DFT results

SrCu2O3 (Cmmm, no. 65); r2SCAN meta-GGA; density of states within about 0.4 eV of the Fermi level 0.305 states/eV per atom
6R-tantalum disulphide, neutral sulfur-site vacancy (V_S) (site 1 of 4), periodic cell with 24 atoms; vdW-DF; density of states within about 0.4 eV of the Fermi level 0.513 states/eV per atom